First-principles data

In4NP2Sb [P3m1, #156], P3m1 site ordering, fraction of unlike pairs = 30% / hybrid DFT (HSE06) (remark: doubtful: it includes the strain energy of another functional's geometry) / E_f: 0.0 eV/atom
ZrRhP [Pnma, #62] / DFT (PBEsol) / E_f: -1.4 eV/atom
Ag4In3Sn3 [P3m1] / MS2 / near-Fermi-level density of states (DOS, window half-width ≈ 0.2 eV): 0.336 states/eV per atom
Ag4Cd4Bi [I4/mmm, #139] / DFT (PBEsol) / mean atomic volume: 20 A^3/atom
Ti7P3 [P6_3mc, #186] / PET-OMat-S (machine-learned potential) / E_f: -1.0 eV/atom
Cs2TlAlCl6 [Fm-3m, #225] / HSE06+BSE / binding energy of the first direct exciton: 0.935 eV / energy of the first bright exciton: 4.410 eV / index of refraction at 589 nm (excitons included): 1.957
Cr2SbTe6 [P-31m, #162] / r²SCAN+rVV10 / total magnetic moment per atom: 0.5 μB/atom
BaSe2Te [P-42_1m, #113] / DFT (PBEsol) (remark: doubtful) / electron band mass: 0.32 m_e
MgCd2HgSe4 [P3m1, #156] / DFT (PBEsol) / E_f: -0.6 eV/atom
Na2CuPS4 [I-42m, #121] / MACE-MPA-0 (machine-learned potential) / E_f: -0.6 eV/atom
WAs [Pnma, #62] / r²SCAN+rVV10 / R(589 nm): 51.66 % / 589 nm refractive index: 3.594 / k at 589 nm: 2.939 / 193 nm refractive index: 2.431 / k at 193 nm: 2.719
HfTaNbWSi2 [Amm2, #38] / SCAN+rVV10 (remark: doubtful: it includes the strain energy of another functional's geometry) / total-energy difference E − E(ordered Cm): 0.299 meV atom⁻¹